Computed values

r2SCAN meta-GGA predicts that the (0001) surface plane of trigonal Li$_7$Pb$_2$ (P-3m1, trigonal) (remark: on (0001), with the saddle 0.15 eV below the gas) has a dissociative adsorption barrier of gas-phase H$_2$O (r2SCAN) of 0.00 eV.